Q: What does r2SCAN give for the Si interstitial in wurtzite GaN (#186) (net charge +4 e)?
A: The distance from Si to Ga (the nearest Ga) is 2.50 Å, the stretching force constant between Si and Ga (the nearest Ga) is 7.7 eV/Å², the distance from Si to Ga (the 2nd nearest Ga) is 2.57 Å and the stretching force constant between Si and Ga (the 2nd nearest Ga) is 6.9 eV/Å².